DFT results

C1 Eu1 Se1 Zn2 [P3m1, No. 156], -3% (0001) biaxial strain / GGA-PBE (remark: doubtful) / mean density of states in a window of roughly ±0.2 eV centred on EF 0.347 states/eV per atom / spin polarization P close to the Fermi level 96.79 %